Task: estimate the hybrid DFT (HSE06) result for ordered Zn₀.₅Hg₀.₅S₀.₂₅Se₀.₂₅Te₀.₅ in Pmm2, #25.
Answer: theoretical electronic band gap 0.6 eV

Q: What does hybrid DFT (HSE06) give for a (111)-oriented surface of yttrium nickel boride Y₂Ni₆B in Fm3̄m, #225 (t_film = 8.9 Å)?
A: The WF is 3.6 eV.